Computed values

We ran r2SCAN on ZrIrSn (space group P-62c) and found that its computed fundamental gap including spin–orbit effects is 0.00 eV.
When Ge3AsP2 (space group C2/m) is calculated with r²SCAN+rVV10, the enthalpy of formation is -0.03 eV/atom.
We ran r2SCAN on GdFe4Al8 (space group I4/mmm) and found that its resistivity–mean free path product along the worst axis is 27.0 ×10⁻¹⁶ Ω m² and its spin polarisation of the current is 23 %.
When Rb3Eu(BO3)2 (space group Pnnm) is calculated with r2SCAN, the c-axis hole mass m_h,c is 1.4 mₑ, the b-axis hole effective mass is 2.5 mₑ and the hole effective mass along the a axis is 35 mₑ.
When Hf5Sn3O (space group P6_3/mcm) is calculated with r2SCAN, the enthalpy of formation is -0.93 eV/atom.
When YRuIrGa2 (space group I-4m2) is calculated with r2SCAN, the avg. Bader charge (Y) is 1.85 e, the avg. Bader charge (Ru) is -0.74 e, the avg. Bader charge (Ir) is -1.31 e and the avg. Bader charge (Ga) is 0.10 e.
When CuNiPtO4 (space group Imma) is calculated with r²SCAN+U, the magnetization M is 0.00 μB per atom.
We ran r2SCAN on Sr2AuIn8 (space group P4/mmm) and found that its D(E_F) with spin-orbit interaction is 0.48 per eV per atom.
When Hf4Zn3Ga (space group Pmm2) is calculated with r2SCAN (remark: metallic, and in good metals electrons carry most of the heat), the Pugh's ratio B/G is 1.68, the longitudinal sound velocity is 4.48 km s⁻¹, the transverse sound velocity is 2.58 km s⁻¹, the average sound speed v_avg is 2.87 km s⁻¹, the Debye temperature is 325 K and the lower limit of lattice thermal conductivity is 0.78 W m⁻¹ K⁻¹.
When Ti4FeCo3 (space group P4/mmm) is calculated with r2SCAN, the imaginary part of the interband dielectric function at 3 eV is 27 and the imaginary part of the interband dielectric function at 5 eV is 9.3.
We ran r2SCAN on LaSc2Zn3 (space group P4/mmm) and found that its magnetization M is 0.08 μB per atom.
We ran r2SCAN on cubic perovskite MgCoH3 and found that its distance to the convex hull is 44 meV atom⁻¹, its E_coh is 2.90 eV/atom and its ρ is 3.98 g/cm^3.
We ran r2SCAN on Hf2ZrZn9 (space group R-3m) and found that its resistivity–mean free path product along the worst axis is 17.3 ×10⁻¹⁶ Ω m² and its spin polarisation of the current is -8 %.
We ran r2SCAN on CuMo2O7 (space group P2/c) and found that its enthalpy of formation is -1.76 eV/atom.
When BaPt2Al (space group Pmmn) is calculated with r2SCAN, the D(E_F) with spin-orbit interaction is 0.35 per eV per atom.
We ran r²SCAN+rVV10 on C12H16GaNO5W (space group P-1) and found that its avg. Bader charge (N) is -1.11 e, its avg. Bader charge (H) is -0.05 e, its avg. Bader charge (Ga) is 1.22 e, its avg. Bader charge (W) is 1.56 e, its avg. Bader charge (C) is 0.43 e and its avg. Bader charge (O) is -1.20 e.
When Sr3Pt3Zn2 (space group Cmcm) is calculated with r2SCAN, the ⟨V_Bader⟩(Sr) is 19.3 Å3, the ⟨V_Bader⟩(Pt) is 31.1 Å3 and the ⟨V_Bader⟩(Zn) is 16.8 Å3.
When C9H8N4 (space group P21) is calculated with r²SCAN+rVV10 shifted to the HSE06 gap, the principal refractive index at 589 nm (axis inclined 30° to c) is 1.92, the n (E ∥ b, λ = 589 nm) is 2.35 and the n (λ = 589 nm, E at 44° to a) is 2.51.
When CoFeCrO4 (space group P4_122) is calculated with r²SCAN+U, the Pugh's ratio B/G is 2.62, the longitudinal sound velocity is 7.45 km s⁻¹, the transverse sound velocity is 3.75 km s⁻¹, the average sound speed v_avg is 4.20 km s⁻¹, the Debye temperature is 570 K and the lower limit of lattice thermal conductivity is 1.7 W m⁻¹ K⁻¹.
We ran r2SCAN on CuTiF6 (space group P-1) and found that its bulk modulus B_0 is 24 GPa.
We ran HSE06 on Ni3Co2Se8 (space group C2/m) and found that its computed band gap is 0.00 eV.
When Ru2CrAl (space group P4/mmm) is calculated with r2SCAN, the resistivity–mean free path product along the worst axis is 13.8 ×10⁻¹⁶ Ω m².
When C6H6N2S (space group P21/c) is calculated with HSE06, the computed E_g^dir is 3.35 eV and the computed fundamental gap including spin–orbit effects is 3.33 eV.
We ran r2SCAN on YZnSi (space group P-6m2) and found that its real part of the dielectric function at 633 nm is 2.2 and its imaginary part of the dielectric constant at a wavelength of 633 nm is 14.
We ran r2SCAN on Li3SmDy2S6 (space group C2/m) and found that its electron mass parallel to the b-axis is 0.44 mₑ, its electron effective mass along [100] is 0.44 mₑ and its electron effective mass perpendicular to the ab plane is 0.54 mₑ.
We ran r2SCAN on Sr2Rh3Sb2 (space group C2/m) and found that its n(Rh 4d) per atom summed over filled states is 8.7, its band center ε_4d − E_F of occupied Rh states is -2.01 eV, its n(Sb 5s) per atom summed over filled states is 1.6, its band center ε_5s − E_F of occupied Sb states is -10.06 eV, its n(Sb 5p) per atom summed over filled states is 3.7 and its band center ε_5p − E_F of occupied Sb states is -3.56 eV.
When CeNdGeCl2 (space group P3m1) is calculated with r²SCAN+rVV10, the n(Ge 4s) per atom summed over filled states is 1.4, the occupied Ge 4s band center relative to the valence band maximum is -7.49 eV, the n(Ge 4p) per atom summed over filled states is 3.2, the occupied Ge 4p band center relative to the valence band maximum is -1.15 eV, the n(Cl 3p) per atom summed over filled states is 5.4 and the occupied Cl 3p band center relative to the valence band maximum is -5.12 eV.
We ran r²SCAN+rVV10 on CsRb2InI4 (space group P2/m) and found that its m_e* is 0.64 mₑ.
We ran r2SCAN on Ta3Ge2 (space group P4/mbm) and found that its density of electronic states at ε_F is 0.53 per eV per atom.
When CuScOTe (space group P4/nmm) is calculated with r2SCAN, the magnitude of e²qQ/h at the Sc site is 26.4 MHz, the highest nuclear quadrupole resonance frequency of scandium is 5.67 MHz, the EFG V_zz (O) is 0.006 ×10²¹ V/m², the η_Q(O) is 0.00, the magnitude of e²qQ/h at the O site is 0.0036 MHz and the highest nuclear quadrupole resonance frequency of oxygen is 0.0011 MHz.
We ran r2SCAN on VMoP2 (space group Imm2) and found that its absorptive part ε_2 of the interband dielectric function averaged from 800 to 2500 nm is 19.
When Pb8Zr5Ti3O24 (space group Pm) is calculated with HSE06, the computed fundamental gap including spin–orbit effects is 3.35 eV.